With r2SCAN, we obtain for Zr3Rh2Sn3 (P-62m) an average QTAIM atomic volume of Zr of 14.5 Å3, an average QTAIM atomic volume of Rh of 21.6 Å3 and an average QTAIM atomic volume of Sn of 24.9 Å3.
With r2SCAN, we obtain for the Rh-Al compound Rh3Al (P63/mmc, hexagonal) an average QTAIM atomic volume of Rh of 16.4 Å3 and an average QTAIM atomic volume of Al of 5.4 Å3.
With r²SCAN+rVV10, we obtain for YInSe3 (R3m) an average QTAIM atomic volume of Y of 15.2 Å3, an average QTAIM atomic volume of In of 21.1 Å3 and an average QTAIM atomic volume of Se of 35.9 Å3.
Calculations on ThRuH3 (thorium ruthenium hydride) (Cmcm, orthorhombic) with r2SCAN yield an average QTAIM atomic volume of Th of 19.8 Å3, an average QTAIM atomic volume of Ru of 19.2 Å3 and an average QTAIM atomic volume of H of 5.6 Å3.